Computed values

Ti2RhIrBi2 (P-4m2), compare: mixture by PBE against the same mixture => PBE energy relative to the mixture of competing phases 67 meV atom⁻¹
Th7Ni3As14 (Imm2), compare: mixture by PBE against the same mixture => PBE energy relative to the mixture of competing phases 22 meV atom⁻¹
W4MoC5 (P-6m2), compare: mixture by PBE against the same mixture => PBE energy relative to the mixture of competing phases 1 meV atom⁻¹
TlHgF3 (Pm-3m), compare: mixture by PBE against the same mixture => PBE energy relative to the mixture of competing phases 34 meV atom⁻¹